indium atom replacing tin in a free-standing SnO monolayer / rev-vdW-DF2 (remark: a lower bound, as the guest's own compounds aren't counted; not checked against measurements) / Sn-rich formation energy for charge state q = 0, with indium supplied from solid In: 0.95 eV / O-rich formation energy for charge state q = 0, with indium supplied from solid In: -1.67 eV
diamond cubic silicon (space group Fd-3m), interstitial Ge, N↑ − N↓ equivalent to 0 μB at q = 0 and 1 μB at q = -1 / DD-r2SCAN / mass-weighted structural difference ΔQ = (Σ m_i ΔR_i²)^½ between charge states 0 and -1: 1.17 amu^½ Å / ΔR_max between charge states 0 and -1: 0.08 Å
a-In-Zn-O (cation ratio In:Zn = 5:1), Zn atom (bonded to 5 O; 3.11 Å from the defect) at interstitial H (charge -1; as a hydroxyl; nearest metals In at 2.6 Å, In at 2.7 Å, In at 2.8 Å, In at 2.9 Å and In at 2.9 Å) / LAK on r2SCAN geometries (remark: such values missed their lab check; a learned potential made the glass; it may ionize in a larger cell; metals trap two of the electrons, and in HSE06 such forms are almost never as stable as charge +1; includes a lasting rearrangement of the glass) / C_Q (e²qQ/h) of ⁶⁷Zn: 30.2 MHz
gas-phase reactant complex for MoO2Br2 + Si(OH)2(OSiH3)2 → MoO(OSi(OH)(OSiH3)2)(OH)Br2, singlet; second reactant: a molecular model of a geminal silanol; surface modeled: silica / ωB97X-D3(BJ) / entropy change from the isolated reactants at 298 K and 1 bar: -196.1 J/(mol K) / internuclear distance R(Mo–O) of the additional bond between the two reactant fragments: 2.44 Å / Mo-O Mayer bond order (extra bond between the reactants): 0.22 / sum of Hirshfeld charges on the atoms of the first reactant: -0.04 e
Be/Zr co-substituted wurtzite AlN with cation-site fractions of 4.17% Be and 4.17% Zr, σ = 0, single SQS configuration, Al44Be2Zr2N48 / r2SCAN+rVV10 / N effective coordination number: 4.0 / mean bond length around N: 1.893 Å
monoclinic hafnia, S atom occupying an O lattice site complexed with a C atom occupying an O lattice site, charge 0, on the O site with 3 Hf at 2.04 to 2.14 Å and the O site with 4 Hf at 2.14 to 2.25 Å, atom: S with 1 C at 1.82 Å and 6 Hf at 2.51 to 3.04 Å, part of the defect / r2SCAN / QTAIM atomic charge of S in the ground state: -0.71 e
CH2NH(ads) → CHNH(ads) + H(ads) on Si-terminated PtSi(011) (axes b < a < c) / harmonic transition-state theory on RPBE//rev-vdW-DF2 / log10 of the forward rate constant in s⁻¹ at 200 °C: 0.2 / log10 of the forward rate constant in s⁻¹ at 300 °C: 2.3 / log10 of the forward rate constant in s⁻¹ at 400 °C: 3.9 / 300 °C reverse rate constant per site at unit coverages, log10(k/s⁻¹): 6.0 / log10 of the reaction probability per incident gas molecule at 300 °C: -2.6
CF3 adsorbed on bare Cu(111), coverage 1.14 per nm², intact / rev-vdW-DF2 (remark: the same calculation in r2SCAN+rVV10 missed its lab check) / E_ads (negative for stable adsorption): -1.61 eV
the gas-phase oxidative addition RhCp(CO) + CH4 → RhH(CH3)Cp(CO) / transition-state theory with Eckart tunneling on PBE0-D3(BJ)//ωB97X-D3(BJ) (remark: the same calculation in ωB97M-V missed its lab check on rates; overstated, as the saddle lies below the reactants; may be far slower at low pressure) / log10 k_HPL at 100 °C (k in cm³/molecule/s): -9.4 / log10 k_HPL at 200 °C (k in cm³/molecule/s): -10.0 / log10 k_HPL at 300 °C (k in cm³/molecule/s): -10.4 / log10 k_HPL at 400 °C (k in cm³/molecule/s): -10.7
tetragonal (P42/nmc) ZrO2 with Ge on 12.5% of the cation sites, stress-free, one quasi-random Zr28Ge4O64 cell / r2SCAN+rVV10 (remark: this method missed its lab check; the monoclinic phase is strongly distorted; the tetragonal cell is distorted, and is tetragonal only on average) / energy above the monoclinic phase: -15.8 meV per formula unit
4H-SiC (space group P63mc), F on C's site next to N on C's site, 4H polytype, charge -1, spin 1/2, on the hexagonal site of C and the quasi-cubic site of C, about C1 symmetry, nucleus: Si with 3 C at 1.88 to 1.96 Å and 1 F at 2.01 Å, with the most spin / HSE06 / spin-up minus spin-down electron count in the atom's Voronoi cell: 0.251 electrons / s contribution to the site's PAW-sphere spin magnetisation: 0.039 electrons / local p-channel spin population (PAW-sphere projection): 0.082 electrons / d contribution to the site's PAW-sphere spin magnetisation: 0.009 electrons
homogeneous gas reaction in which Co(CO)3 oxidatively adds Si2H6 to afford Co(SiH3)2(CO)3 / ωB97X-D3(BJ) (remark: the bond is only partly broken in the product) / charge on the cobalt centre in the product by Hirshfeld partitioning: -0.07 e
rutile SnO2 (space group P42/mnm), H on O's site, charge +1, no free-carrier scattering, 1e20 defects/cm³, averaged over directions / PBEsol (partly with r2SCAN force constants) + T-matrix and Boltzmann transport (remark: the same calculation in r2SCAN missed its lab check on dopants that give free carriers; the defect's scattering is probably a little low; rough, as a distortion around the defect is nearly unstable) / lattice thermal conductivity κ_L at 200 K: 37.6 W m⁻¹ K⁻¹ / lattice thermal conductivity κ_L at 400 K: 20.2 W m⁻¹ K⁻¹ / lattice thermal conductivity κ_L at 600 K: 13.8 W m⁻¹ K⁻¹
the gas-phase dissociative electron attachment e⁻ + TaCl2(OEt) → TaCl2 + OEt⁻ / CCSD(T)//ωB97X-D3(BJ) (remark: not checked against measurements; a ground state's spin is unsure) / thermochemical threshold at 0 K: 3.55 eV
BC* on the Si-terminated RhSi(011) surface (MnP structure type, axes b < a < c) / r2SCAN+rVV10//rev-vdW-DF2 (remark: the same calculation in rev-vdW-DF2 missed its lab check) / formation energy w.r.t. BH3(g) + CH4(g) + H2(g): 2.05 eV
reaction NHBr(g) + e⁻ → NH⁺(g) + Br⁻(g) + e⁻ / B2GP-PLYP-D3(BJ)//ωB97X-D3(BJ) (remark: not checked against measurements; a ground state's spin is unsure) / thermochemical threshold at 0 K: 12.31 eV